DFT results

[PBE0-D3(BJ)] the gas-phase reaction Zn(OtBu)2 + H2O → Zn(OH)(OtBu) + tBuOH (remark: not checked against measurements; the saddle lies below the separated products; the reactants first form a complex; the barrier from the reactants' complex may be much higher): ΔH^‡ at 298 K for one step, referenced to isolated reactants = -28.0 kJ mol⁻¹, entropic term ΔS‡ of the one-step barrier at 298 K and 1 bar, measured from separated reactants = -160 J/(mol K)
[optB88-vdW//rev-vdW-DF2] breakdown of Ni(CO)2 already adsorbed on nickel (111) into Ni(CO)* and CO* (remark: the same calculation in rev-vdW-DF2 missed its lab check): reaction barrier measured from the adsorbed reactant = 0.17 eV
[HISS] complex of one oxygen vacancy and 2 hydrogen atoms near the a-HfO2/a-SiO2 interface, depth in a-HfO2 = 0.3 Å, relative to interface 1 (remark: one site in one model; a lower structure may be missing; not checked against measurements): passivation reaction energy at the midgap Fermi level of amorphous HfO2, chemical potential set by H2 molecules (negative if exothermic) = -0.07 eV
[r²SCAN] amorphous phase of InGaZnO4 (270 K/ps quench), Zn atom (bonded to 5 O; 3.86 Å from the defect) at an O vacancy holding one H (charge +1; as H on metal; the missing O was bonded to 2 In and 2 Zn; nearest metals Zn at 1.8 Å, Zn at 1.8 Å, In at 2.6 Å, In at 2.7 Å and Ga at 2.8 Å) (remark: such values missed their lab check; a learned potential made the glass): ⁶⁷Zn C_Q = -17.7 MHz, EFG asymmetry parameter η = 0.89
[RPBE//r²SCAN+rVV10] a rearranged form of bare monoclinic HfO2(001), after replacing 0.9 O per nm² by 2 Cl each, 1.05 nm² cell: vacuum-level shift ΔE_vac from the unmodified surface, with the slab-interior potential as reference = 0.34 eV
[LAK on r²SCAN geometries] amorphous oxide with a metal composition of In:Ga:Zn = 2:1:1, In atom (bonded to 6 O at 2.07 to 2.40 Å), quenched sample no. 1, free of defects (remark: such values missed their lab check, which had only other elements; a learned potential made the glass): ¹¹⁵In quadrupole coupling C_Q (eQV_zz/h) = 261 MHz
[PBE0-D3(BJ)//ωB97X-D3(BJ)] e + Ni(CO)(N2) → N2 + Ni(CO)+ + 2e (dissociative ionization, gas phase) (remark: not checked against measurements): thermochemical onset at 0 K = 8.54 eV
[HSE06] c-elemental silicon, As–vacancy pair (E center), charge 0, spin 1/2, about Cs symmetry, nucleus: Si with 3 Si at 2.36 to 2.49 Å, 3.66 Å from the atom with the most spin, mean of 2 alike: spin density integrated over the atom's Voronoi cell = 0.025 electrons, local s-channel spin population (PAW-sphere projection) = 0.003 electrons, p-projected spin magnetization within the atom's PAW sphere = 0.003 electrons, d-orbital spin population in the atom's PAW sphere = 0.002 electrons
[r²SCAN-D4//ωB97X-D3(BJ)] electron-induced loss of a singly charged chlorine cation from gas-phase SiCl3(NCO) leaving neutral SiCl2(NCO) and 2 free electrons (remark: not checked against measurements): thermochemical onset at 0 K = 17.64 eV
[transition-state theory on rev-vdW-DF2//r²SCAN+rVV10] clean Ru(0001) surface, reaction RuO4 → RuO3* + O* at a full inhibitor layer of butanal (bound by butanal → C4H7O* + ½ H2; 3.8 per nm²), lateral cell area 1.57 nm², under 10 Pa of gas (remark: not checked against measurements; from a constrained structure, not a true saddle; the adsorbed precursor is ionized, so this holds only at about one per cell; the inhibitors move aside, over an unknown barrier; the rate leaves out the wait in a deeper state, so may be far too fast; the top may be a constrained point on the way into the layer; with estimated vibrations): base-10 logarithm of the per-site net rate in s⁻¹ at 150 °C, assuming no competing reactions = 2.1, base-10 logarithm of the per-site net rate in s⁻¹ at 250 °C, assuming no competing reactions = 1.9, base-10 logarithm of the per-site net rate in s⁻¹ at 350 °C, assuming no competing reactions = 1.7
[GGA-PBEsol] amorphous SiO2 surface model (OH coverage = 4.1 nm⁻²), band of the umbrella of CH3 bonded to Si (2 modes per cell) at the reacting site after the step O-H* + SiMe3Cl → O-SiMe2Cl* + CH4, supercell cross-section 1.5 nm² (remark: not checked against measurements; one small patch, and a learned potential made the glass; the product may have lower forms; rough, from few k-points): total in-plane IR intensity per cell (both components added) = 53 km/mol
[r²SCAN+rVV10] clean W(110) surface, reaction Mo(C6H6)2 → Mo(C6H6)* + C6H6* at a full inhibitor layer of butanethiol (bound by BuSH → C4H9* + S* + ½ H2; 2.7 per nm²), simulation cell cross-section 1.48 nm² (remark: not checked against measurements; from a constrained structure, not a true saddle; the inhibitors move aside, over an unknown barrier): activation barrier relative to the adsorbed state = 2.11 eV